formula & space group & system & functional & remark & result \\
\hline
zinc-blende SiGe & - & platinum incorporated on the silicon sublattice (Pt_{Si}), +2 charge state in the ordered alloy & DFT (r2SCAN) & such values missed their lab check; one k-point can split like atoms by about 0.3 eV & initial-state ΔEB(Ge 2p) w.r.t. perfect crystal (avg. of 3 atoms at r = 2.4 Å from defect center, lower-valued of 2 site types at this r) 0.70 eV; initial-state ΔEB(Ge 2p) w.r.t. perfect crystal (one atom at r = 2.4 Å from defect center, higher-valued of 2 site types at this r) 0.87 eV \\
diamond-cubic Ge & Fd-3m & Sb on Ge's site next to interstitial F, at the measured lattice, charge 0 & DFT (r2SCAN) & such values missed their lab check; one k-point can split like atoms by about 0.3 eV & average change in germanium 2p binding energy from its perfect-crystal value for 3 atoms 2.5 Å from the defect center (initial-state approximation) 0.09 eV; average change in germanium 2p binding energy from its perfect-crystal value for 3 atoms 3.1 Å from the defect center (initial-state approximation) -0.04 eV; average change in germanium 2p binding energy from its perfect-crystal value for 3 atoms 3.7 Å from the defect center (initial-state approximation) -0.08 eV; ΔEB(Ge 2p) w.r.t. perfect bulk (initial-state approx., 1 atom, 3.8 Å from defect center) 0.01 eV; average change in germanium 2p binding energy from its perfect-crystal value for 4 atoms 4.2 Å from the defect center (initial-state approximation) 0.02 eV; average change in germanium 2p binding energy from its perfect-crystal value for 3 atoms 5.5 Å from the defect center (initial-state approximation) -0.16 eV \\